{"formula": "InAl2Sb3", "sg": "P3m1", "case": "neutral In-on-Sb antisite (next to 1 Al and 3 In), 24-atom cell", "xc": "LAK", "calculated energy of the lowest unoccupied state relative to the highest occupied state [eV]": 0.000}
{"formula": "orthorhombic indium(II) selenide (InSe)", "sg": "Pnnm", "case": "Pb incorporated on the In sublattice (Pb_In), substituted fraction x = 1/16", "xc": "GGA-PBEsol", "remark": "doubtful", "calculated energy of the lowest unoccupied state relative to the highest occupied state [eV]": 0.000}
{"formula": "trigonal Zn₆S₅Te", "sg": "P3m1", "xc": "DFT-LDA", "calculated energy of the lowest unoccupied state relative to the highest occupied state [eV]": 0.028}
{"formula": "SnPtS4", "sg": "P-3m1", "case": "Sb substituting for Sn, under +2% of biaxial strain in the (0001) plane, 1 in 4", "xc": "rev-vdW-DF2", "calculated energy of the lowest unoccupied state relative to the highest occupied state [eV]": 0.000}
{"formula": "monoclinic InAl₆P₇", "sg": "Cm", "case": "neutral P-site vacancy (V_P) (site 5 of 7), 42-atom host supercell", "xc": "PBEsol0", "calculated energy of the lowest unoccupied state relative to the highest occupied state [eV]": 0.000, "largest local magnetic moment (spin contribution) [μ_B]": 0.085}
{"formula": "B3 aluminum monophosphide", "case": "neutral Al antisite on the P site (Al_P), 32-atom host supercell", "xc": "r²SCAN", "calculated energy of the lowest unoccupied state relative to the highest occupied state [eV]": 0.000}
{"formula": "rhombohedral Al₄PAsSb₂", "sg": "R3m", "case": "neutral As-site vacancy (V_As), 32-atom host supercell", "xc": "HSE", "calculated energy of the lowest unoccupied state relative to the highest occupied state [eV]": 0.000}
{"formula": "Al2CO", "sg": "Ima2", "xc": "RPBE", "calculated energy of the lowest unoccupied state relative to the highest occupied state [eV]": 0.016}
{"formula": "orthorhombic Cu₂CdSnTe₂S₂", "sg": "Fmm2", "case": "Ga incorporated on the Cd sublattice (Ga_Cd), dopant: Ga, 12.5%", "xc": "GGA-PBEsol", "calculated energy of the lowest unoccupied state relative to the highest occupied state [eV]": 0.000}
{"formula": "monoclinic SnPt₃S₄Se₄", "sg": "P2/m", "case": "neutral S-site vacancy (V_S) (site 2 of 2), 24-atom host supercell", "xc": "rVV10", "calculated energy of the lowest unoccupied state relative to the highest occupied state [eV]": 0.048}
{"formula": "rhombohedral Ga₅InN₆", "sg": "R3", "case": "Zn incorporated on the Ga sublattice (Zn_Ga) (site 2 of 3), dopant: Zn, 20%", "xc": "HSEsol", "calculated energy of the lowest unoccupied state relative to the highest occupied state [eV]": 0.000}
{"formula": "monoclinic LiSbS₂", "sg": "C2/c", "case": "Sn incorporated on the Sb sublattice (Sn_Sb), doped with 25% tin and biaxially strained by +0.5% in the (100) plane (tetragonal {112})", "xc": "DFT-LDA", "calculated energy of the lowest unoccupied state relative to the highest occupied state [eV]": 0.000}
{"formula": "orthorhombic germanium(IV) selenide (GeSe₂)", "sg": "Fdd2", "case": "Sb incorporated on the Ge sublattice (Sb_Ge) (site 1 of 2), dopant: Sb, 8.33%", "xc": "PBE0", "calculated energy of the lowest unoccupied state relative to the highest occupied state [eV]": 1.710, "total spin moment m_s of the cell [μ_B]": 1, "largest local magnetic moment (spin contribution) [μ_B]": 0.231}
{"formula": "tetragonal lead zirconate titanate 50/50 (Pb₂ZrTiO₆)", "sg": "P4mm", "case": "Cu incorporated on the Pb sublattice (Cu_Pb) (site 2 of 2), substituted fraction x = 1/6", "xc": "PBE+rVV10L", "calculated energy of the lowest unoccupied state relative to the highest occupied state [eV]": 0.492}
{"formula": "ZrSiS", "sg": "Cmme", "case": "neutral Zr vacancy, under +1.6% of biaxial strain in the (110) plane, 24-atom cell", "xc": "DFT-LDA", "calculated energy of the lowest unoccupied state relative to the highest occupied state [eV]": 0.000}
{"formula": "trigonal InGaAlSb₃", "sg": "P3m1", "case": "neutral Sb-site vacancy (V_Sb) (next to 1 Al and 3 In), 24-atom host supercell", "xc": "HSE", "remark": "doubtful: the step to a band edge, which was taken from another method's bands, may not hold here", "calculated energy of the lowest unoccupied state relative to the highest occupied state [eV]": 0.000}
{"formula": "monoclinic In₃Ga₂As₃Sb₂", "sg": "Cm", "xc": "HSEsol", "calculated energy of the lowest unoccupied state relative to the highest occupied state [eV]": 0.030}
{"formula": "trigonal SnGeSi", "sg": "P3m1", "case": "Bi incorporated on the Ge sublattice (Bi_Ge) (next to 3 Ge and 1 Si), substituted fraction x = 1/12", "xc": "DFT-LDA", "calculated energy of the lowest unoccupied state relative to the highest occupied state [eV]": 0.000}
{"formula": "rhombohedral InGaAsBi", "sg": "R3m", "case": "neutral Ga-site vacancy (V_Ga), 28-atom host supercell", "xc": "DFT-LDA", "calculated energy of the lowest unoccupied state relative to the highest occupied state [eV]": 0.000}
{"formula": "rhombohedral ordered Hg₀.₅Zn₀.₅Te", "sg": "R3m", "case": "Ga incorporated on the Zn sublattice (Ga_Zn), substituted fraction x = 1/7", "xc": "GGA-PBEsol", "calculated energy of the lowest unoccupied state relative to the highest occupied state [eV]": 0.000}
{"formula": "GeSb2Se2Te2", "sg": "R3m", "case": "Bi substituting for Sb (site 2 of 2), 1 in 8", "xc": "LAK", "calculated energy of the lowest unoccupied state relative to the highest occupied state [eV]": 0.148}
{"formula": "orthorhombic SrAuAs", "sg": "Cmcm", "case": "with +3% equibiaxial strain parallel to (101̄0) in the ordered crystal's frame", "xc": "HSE03", "remark": "doubtful: the step to a band edge, which was taken from another method's bands, may not hold here", "calculated energy of the lowest unoccupied state relative to the highest occupied state [eV]": 0.000}
{"formula": "BaZnAsF", "sg": "P4/nmm", "case": "neutral F vacancy, 32-atom cell", "xc": "GGA-PBE", "calculated energy of the lowest unoccupied state relative to the highest occupied state [eV]": 0.000, "calculated largest energy gap near the Fermi level [eV]": 0.322}
{"formula": "diamond cubic elemental silicon", "sg": "Fd3̄m", "case": "substitutional N (N_Si), substituted fraction x = 1/32", "xc": "DFT-LDA", "calculated energy of the lowest unoccupied state relative to the highest occupied state [eV]": 0.000}
{"formula": "CuAlTe2", "sg": "P3m1", "case": "Cl substituting for Te (next to 3 Al and 1 Cu), 5.56% Cl", "xc": "PBE+D4", "remark": "doubtful: the moment doesn't fit the electron count, so bands are partly filled on this k-mesh", "calculated energy of the lowest unoccupied state relative to the highest occupied state [eV]": 0.000}
{"formula": "In2TeSe", "sg": "R3m", "case": "Sb substituting for Se, 1 in 7", "xc": "DFT-LDA", "calculated energy of the lowest unoccupied state relative to the highest occupied state [eV]": 0.000}
{"formula": "monoclinic In₅Sb₄Bi", "sg": "Cm", "xc": "GGA-PBE", "calculated energy of the lowest unoccupied state relative to the highest occupied state [eV]": 0.000}
{"formula": "trigonal Hf₄ZrTi₃S₁₆", "sg": "P3̄m1", "case": "neutral Hf-site vacancy (V_Hf) (site 2 of 2), 24-atom host supercell", "xc": "HSE", "remark": "doubtful: the moment doesn't fit the electron count, so bands are partly filled on this k-mesh", "calculated energy of the lowest unoccupied state relative to the highest occupied state [eV]": 0.000, "total spin moment m_s of the cell [μ_B]": 1, "largest local magnetic moment (spin contribution) [μ_B]": 0.123}
{"formula": "monoclinic ordered Sb₂Se₁.₅Te₁.₅", "sg": "Pm", "case": "neutral Se antisite on the Sb site (Se_Sb) (next to 4 Se and 2 Te), 40-atom host supercell", "xc": "GGA-PBE", "calculated energy of the lowest unoccupied state relative to the highest occupied state [eV]": 0.000}
{"formula": "rhombohedral ordered Ga₀.₈Al₀.₂P", "sg": "R3m", "case": "Sn incorporated on the Ga sublattice (Sn_Ga) (site 4 of 4), dopant: Sn, 8.33%", "xc": "DFT-LDA", "calculated energy of the lowest unoccupied state relative to the highest occupied state [eV]": 0.000}
{"formula": "monoclinic SnSi₂Ge₃", "sg": "Cm", "case": "Sb incorporated on the Ge sublattice (Sb_Ge) (next to 2 Si and 2 Sn), doped at 1 in 15, biaxially strained by +2.4% in the (001) plane", "xc": "GGA-PBEsol", "calculated energy of the lowest unoccupied state relative to the highest occupied state [eV]": 0.000}
{"formula": "β-trisilicon tetranitride", "case": "neutral Si-site vacancy (V_Si), 28-atom host supercell", "xc": "HSE", "calculated energy of the lowest unoccupied state relative to the highest occupied state [eV]": 0.000}